First-principles data

AgBiCuSn (space group P3m1) was studied in rSCAN, where its DOS within ~0.2 eV of EF equals 0.362 states/eV per atom.